Simulation summary

At the MS2 level, Al (P6/mmm) shows a density of electronic states g(E) within roughly 0.2 eV on either side of the Fermi level of 0.439 states/eV per atom and a mean Fermi velocity ⟨vF⟩ of 13.53 10⁵ m/s.
At the DFT-LDA level, orthorhombic SnS (Pnma) (-2.4% biaxial strain in the (010) plane) shows a theoretical Eg of 0.9 eV. Experimentally, unstrained SnS (Pnma) has a band gap of 1.06 eV (single crystal, 300 K, indirect, XPS and IPES).
At the GGA-PBEsol level, Ba2AlTe4 (barium aluminum telluride) (P21/m) shows an elastic Debye temperature θD of 165.2 K.
According to r²SCAN, Sr3AlO (strontium aluminum oxide) (Pm-3m) has a ρ of 3.667 g/cm³, a mean nearest-neighbour distance of 2.801 Å, a cell length a of 5.174 Å and an avg. NN distance at the Al site (12 neighbors) of 3.659 Å.
According to TASK, ScBiSbInO6 (R3) (at 6 GPa) has a theoretical lowest direct band-gap energy E_dir of 4.088 eV.
According to DFT-LDA, Fe5S4 (iron sulfide) (I4/m) (remark: doubtful: it includes the strain energy of another functional's geometry) has a formation enthalpy of -0.3 eV/atom.
According to r²SCAN, ordered Mg0.25Hg0.25Zn0.5Te (P3m1) has a mean atomic volume of 32 Å³ per atom.
At the LDA (VWN) level, the In-Bi compound In3Bi2 (P-3m1) shows a density of electronic states g(E) within roughly 0.2 eV on either side of the Fermi level of 0.386 states/eV per atom.
At the AM05 level, MgCu2GeTe2Se2 (Fmm2) shows an ω_max(Γ) of the simulation cell of 270.9 1/cm.
At the GGA-PBEsol level, Al3NP2 (P63mc) (at 5 GPa) (remark: doubtful: the gap is so narrow that the bands may be crossed or inverted) shows a theoretical Eg of 0.1 eV.
According to GGA-PBEsol, VCr3S6 (R-3) (remark: not the ground state) has a mean atomic volume of 16 Å³ per atom.
According to vdW-DF3-opt2, Y2AsN (P4/mmm) (at 2.5 GPa) has a wavenumber of the lowest-lying optical phonon at the Brillouin zone centre (negative if imaginary) of -160.6 1/cm.
According to PET-MAD-S 1.6 (machine-learned potential), B2 RuAl (Pm-3m) (+1.5% biaxial strain in the (110) plane) (remark: without LO-TO splitting) has a maximum zone-center phonon frequency (no LO-TO splitting) of 324 1/cm.
According to HSE, W4AlGe (tungsten aluminum germanide) (I422) has a bulk modulus B0 of 272 GPa.
According to r²SCAN, Ca3W2N6 (calcium tungsten nitride) (I4/mmm) has a mean atomic volume of 13 Å³ per atom.
According to DFT-LDA, the Sr-Ce-Hg compound Sr3CeHg4 (Im-3m) has a density of electronic states g(E) within roughly 0.4 eV on either side of the Fermi level of 1.721 states/eV per atom, a DOS spin polarization near EF of 51.35 % and a largest single-site spin moment (m_max) of 0.875 μB.